At the DFT (r2SCAN) level, the (100) surface of Sc3In2N5 (C2/m) (9.2 Å film) shows a work function Φ of 5.21 eV.